Simulation summary

Crystal  Symmetry  System  Functional  Remark  Highest Γ-point phonon frequency [cm-1]
B2GaN3  Imm2, No. 44  (001) biaxial strain, ε = +1.6%  DFT (PBEsol)  without LO-TO splitting  934
Ge3Si  P63mc  -2.4% biaxial strain in the (0001) plane  DFT (PBEsol)  without LO-TO splitting  416
W  P6_3/mmc, No. 194  -  DFT (PBE)  without LO-TO splitting  209
ordered Mg0.5Cd0.5Se0.75Te0.25  P3m1, No. 156  (0001) biaxial strain, ε = +3.6%  DFT (r2SCAN)  without LO-TO splitting  294
GeMgN2  R3m, No. 160  -  MACE-MPA-0+D3(BJ) (machine-learned potential)  without LO-TO splitting  803
ordered PbS0.5Se0.5  P2/m, No. 10  (010) biaxial strain, ε = -1%  DFT (PBEsol)  without LO-TO splitting  210
CoMnO6Sr2  P4/mmm, No. 123  -  PET-OMat-S (machine-learned potential)  without LO-TO splitting  486
ordered Ga0.5Al0.5P  P3m1, No. 156  P = 0.5 GPa  DFT (PBEsol)  without LO-TO splitting  441